DFT results

Calculations on Cs3FeS3 (space group R3m) with r²SCAN yield a net moment of 0.00 μB per atom. With r²SCAN+rVV10, we obtain for H26Si14C5O25 (space group P1) an energy of formation of -1.70 eV per atom.